Calculated properties

wurtzite gallium nitride (P6$_3$mc, hexagonal), B at the Ga position adjacent to Ca at the Ga position, charge 0, spin 1/2, about Cs symmetry, nucleus: Ca with 4 N at 2.22 to 2.29 Å, part of the defect, 3.14 Å from the atom with the most spin by r2SCAN on HSE06 geometries -> quadrupole coupling eQVzz/h of ⁴³Ca -1.77 MHz, net spin on the atom (in its Voronoi cell) 0.000 electrons